Within transition-state theory on HSE06-D3(BJ)//r2SCAN+rVV10 with a ωB97M-V cluster correction, the reaction SiCl4(g) → SiCl3* + Cl* (dissociative adsorption; SiCl3 goes to the Ge atom and Cl to the Sn atom) at neighbouring atoms of two dimers in one row (bare Ge and bare Sn) on Ge(001)-(2×1):H surface, apart from the reacting sites (surface supercell of 2.56 nm²) (remark: r2SCAN+rVV10 missed its lab check on barriers; a lower path may exist) is found to have a log10 r (r in s⁻¹ per free site), from the gas phase at 1 Torr and 300 °C of 0.2, a log10 r (r in s⁻¹ per free site), from the gas phase at 1 Torr and 400 °C of 0.4, a log10 r (r in s⁻¹ per free site), from the gas phase at 1 Torr and 500 °C of 0.6, a log10 of the surface reaction rate constant in s⁻¹, starting from the adsorbed state, at 300 °C of 6.2, a log10 of the surface reaction rate constant in s⁻¹, starting from the adsorbed state, at 400 °C of 7.1 and a log10 of the surface reaction rate constant in s⁻¹, starting from the adsorbed state, at 500 °C of 7.7.
the gas-phase dissociative electron attachment e⁻ + Mg(NH2)(NEt2) → Mg(NH2)⁻ + NEt2 was studied in CCSD(T)//ωB97X-D3(BJ) (remark: not checked against measurements), where its thermodynamic threshold (T = 0 K) equals 2.05 eV.
Ti substituting for Co at the Σ5 (310)[001] symmetric tilt grain boundary in fluorite CoSi2 (1.12 solute atoms per nm²) was studied in DFT-r2SCAN (remark: not checked against measurements; a lower structure may exist; a lower, rearranged form isn't counted), where its segregation energy from the same sort of site in bulk CoSi₂ (negative if bound) at the most stable site equals -1.92 eV.
substitutional carbon (C_O) near the interface in an amorphous Al₂O₃-on-InGaZn₄O₇ stack, both layers amorphous (z = 0.3 Å into amorphous Al₂O₃, with z = 0 at interface 1) was studied in DFT-r2SCAN (remark: one site in one model; a metastable level in HSE06; the same calculation in HSE06 missed its lab check), where its trap energy ET − EV for the +1/0 transition, with respect to the a-InGaZn₄O₇ valence band equals 1.26 eV.
Within r2SCAN on r2SCAN+rVV10 geometries, intact adsorbed CH2 on bare Ir(111) surface (surface coverage 0.98 nm⁻²) (remark: at best metastable, as a reacted form is lower) is found to have an adsorbate-modified work function of 5.35 eV.
Within G₀W₀@r2SCAN + r2SCAN relaxation energies, the Ptᵢ defect in HfZrO₄ (hafnium zirconium oxide) in P-1, No. 2 (alloy with an ordered atomic arrangement) (remark: a lower state may be missing; spin-orbit coupling matters here, and is left out; less sure for a partly filled d or f shell; the host's gap may be too narrow; not converged with the cell's size; not checked against measurements) is found to have a transition level (0/+2) above Ev of 3.36 eV and a transition level (−2/0) above Ev of 4.45 eV.
The N_O–Si_Hf pair in zircon-type HfSiO₄ (charge 0, spin 1/2, about Cs symmetry, nucleus: N with 2 Si at 1.78 to 1.93 Å and 1 Hf at 2.41 Å, part of the defect and with the most spin) was studied in PBEsol on HSE06 geometries, where its a_iso(¹⁴N) equals 24.1 MHz, its nitrogen-14 anisotropic hyperfine parameter (A∥ − a)/2 equals 36.8 MHz, its ¹⁴N NQCC equals 4.32 MHz and its Voronoi spin population of the atom equals 0.813 electrons.
Within DD-PBE0 on HSE06 geometries, the N_O–N_O pair in anatase TiO₂ (charge +1, spin 1/2, about Cs symmetry, nucleus: Ti with 5 O at 1.93 to 2.01 Å and 1 N at 2.05 Å, 2.05 Å from the atom with the most spin) (remark: not checked against measurements; this charge is never the stable one) is found to have a quadrupole coupling constant eQV_zz/h for titanium-47 of 15.0 MHz.